{"formula": "reaction TaBr5* + AlH2* → TaBr4* + AlH2Br* on the Al-terminated Al3Ta(110) surface", "xc": "RPBE//rev-vdW-DF2", "remark": "only an estimate, as no saddle converged", "activation barrier with respect to the separately adsorbed reactants [eV]": 0.07}
{"formula": "reaction Al(EtCp)I2* → Al(EtCp)I* + I* on Al/Ir-terminated IrAl(110)", "xc": "optB88-vdW//rev-vdW-DF2", "remark": "this method puts whole depositions too far uphill", "ΔE of reaction with adsorbates at infinite separation [eV]": -0.36}
{"formula": "reaction MoO2(acac)2(g) + 15/16 (CH3)3CNH2(g) → Mo(s) + 19/8 CH3CCC(CH3)O(g) + 15/16 CH3CN(g) + 29/8 H2O(g)", "case": "acac: acetylacetonate", "xc": "rev-vdW-DF2", "remark": "this method missed its lab check, putting depositions too far uphill", "electronic contribution to the reaction energy [eV]": 8.21, "ΔrG at 200 °C, pi = 1 bar for every gas [eV]": 3.52, "ΔrG at 300 °C, pi = 1 bar for every gas [eV]": 2.62, "ΔrG at 400 °C, pi = 1 bar for every gas [eV]": 1.72}
{"formula": "polar orthorhombic (Pca21) HfO2 with La on 3.12% of the cation sites, Gd on 3.12% of the cation sites and compensating vacancies on 1.56% of the O sites", "case": "stress-free, one quasi-random Hf30LaGdO63 cell, uniform polarization reversal through the tetragonal structure", "xc": "HSE06 on r²SCAN+rVV10 geometries", "remark": "the tetragonal structure is distorted; 4f levels left out", "calculated energy gap (at the transition state) [eV]": 5.55}